Calculated properties

compound & theory & remark & result \\
\hline
single Co adatom on 1L-WSe2 & rev-vdW-DF2 & the same calculation in r2SCAN+rVV10 missed its lab check on metal adatoms & adsorption energy relative to the free atom (negative = bound) -2.075 eV \\
adsorbed AlH(CH3)2F on Al-terminated RuAl(100) & r2SCAN+rVV10//rev-vdW-DF2 & the same calculation in rev-vdW-DF2 missed its lab check & reaction energy to form it from solid aluminum and gaseous CH4, HF and H2 -2.74 eV \\